Computed values

crystal  symmetry  case  functional  result
BaSbS₃  P2₁/c, #14  gap: G0W0, wavelength: 589, thickness: 500  r²SCAN with independent particles and G0W0's gap  spread of the onset of absorption between polarisations 0.17 eV; absorption coefficient at 589 nm 0.00 per μm; electronic permittivity by independent particles 4.93; Abbe number 13.7
NaMg₄GaP₄  C2/m, #12  gap: HSE06, wavelength: 589, thickness: 500  r²SCAN with independent particles and HSE06's gap  spread of the onset of absorption between polarisations 0.77 eV; absorption coefficient at 589 nm 0.86 per μm; limiting solar efficiency of a film 500 nm thick 15.9 %; electronic permittivity by independent particles 7.76